{"formula": "*O3 → *O2 + *O on CH2CHCH2*-precovered Rh(211), 2.8 CH2CHCH2* nm⁻²", "case": "cell cross-section 1.07 nm^2", "xc": "r2SCAN+rVV10//rev-vdW-DF2", "remark": "the same calculation in rev-vdW-DF2 missed its lab check on clean surfaces' barriers; the layer rearranges into a higher form than its reference, and a lower one may exist; no saddle, as the path falls straight to the products; the slab's lower magnetic state isn't used; the top lies below the separated reactants or products", "maximum energy along the proposed path relative to the separately adsorbed products [eV]": 2.55, "E_max of the proposed path vs. gas-phase reactant [eV]": -3.16}